{"compound": "MgCdSSe", "space_group": "P4/mmm", "system": "(110) surface, 8.2 Å film", "method": "HISS", "remark": "doubtful: this k-mesh is coarse for a metal", "EA [eV]": 4.42}
{"compound": "CaFAt", "space_group": "#129", "system": "2D sheet, layer count 3", "method": "rVV10", "EA [eV]": 2.98}
{"compound": "MgZn3Se3Te (11-20) surface", "space_group": "#156", "system": "t_film = 10.3 Å", "method": "HISS", "EA [eV]": 3.28}
{"compound": "SrSiO3 (010) surface", "space_group": "#33", "system": "t_film = 5.6 Å", "method": "HLE17", "EA [eV]": 1.80}
{"compound": "GeSiC (110) surface", "space_group": "#109", "system": "t_film = 3.6 Å", "method": "DFT-PBEsol", "EA [eV]": 4.42}
{"compound": "In5Ga3Te4Se4", "space_group": "Cm", "system": "sheet, 2 layers", "method": "r²SCAN+D3(BJ)", "remark": "doubtful", "EA [eV]": 4.24}
{"compound": "ordered GaSe0.5S0.5", "space_group": "#6", "system": "2D sheet, 1 ML", "method": "rVV10", "EA [eV]": 4.26}
{"compound": "Na5InO4", "space_group": "Pmmn", "system": "(010) surface, 15.2 Å film", "method": "DFT (LDA)", "EA [eV]": 2.52}
{"compound": "β-Ge3N4", "space_group": "P63/m", "system": "(0001) surface, 7.7 Å film", "method": "TM", "EA [eV]": 4.86}
{"compound": "LiAgMoO4 (100) surface", "space_group": "#82", "system": "t_film = 5.0 Å", "method": "DFT-HSE06", "EA [eV]": 3.45}
{"compound": "Ba2HgO2Br2 (010) surface", "space_group": "#12", "system": "t_film = 6.4 Å", "method": "HISS+SOC", "EA [eV]": 1.52}
{"compound": "SrS", "system": "thin film exposing the (001) face, roughly 15 angstroms thick", "method": "HSEsol", "EA [eV]": 1.94}
{"compound": "LiTiSi2O6 pyroxene (001) surface", "system": "t_film = 7.4 Å", "method": "DFT-HSE06", "EA [eV]": 3.85}
{"compound": "KHO (010) surface", "space_group": "#14", "system": "t_film = 5.9 Å", "method": "DFT-r2SCAN", "EA [eV]": 0.54}
{"compound": "In2HfSiO7 (010) surface", "space_group": "#8", "system": "t_film = 8.8 Å", "method": "mBEEF", "EA [eV]": 4.11}
{"compound": "Ag2Cu2TeO6", "system": "thin film exposing the (010) face, approximately 9 Å thick, indexed in the ordered unit cell, with Co on the outermost Cu sites", "method": "DFT-HSE06", "EA [eV]": 3.63}
{"compound": "CaCuBi", "system": "thin film exposing the (110) face, thickness of about 9 Å, with substitution of the outermost Ca by Mg", "method": "PBEsol+D3(BJ)", "EA [eV]": 3.92}
{"compound": "BiScTe3", "space_group": "R3m", "system": "sheet, 1 layer", "method": "HSE06+D3", "remark": "doubtful", "EA [eV]": 4.61}
{"compound": "InCu3O2 (110) surface", "space_group": "#64", "system": "t_film = 6.9 Å", "method": "DFT-PBEsol", "EA [eV]": 4.26}
{"compound": "MgCd5Te6", "space_group": "Cm", "system": "(010) surface, 20.6 Å film", "method": "DFT-PBEsol", "EA [eV]": 4.13}
{"compound": "Cd2ZnSe3 (11-20) surface", "space_group": "#156", "system": "t_film = 8.4 Å", "method": "r²SCAN+rVV10", "EA [eV]": 4.09}
{"compound": "CsBrF6 (11-20) surface", "space_group": "#166", "system": "t_film = 8.6 Å", "method": "PBEsol+D3", "EA [eV]": 4.43}
{"compound": "ZrSnS3Se", "space_group": "Cm", "system": "sheet, 2 layers", "method": "r²SCAN-L", "remark": "doubtful", "EA [eV]": 6.01}
{"compound": "GaAlSe3", "space_group": "#12", "system": "2D sheet, 1 ML", "method": "r²SCAN+D4", "EA [eV]": 4.32}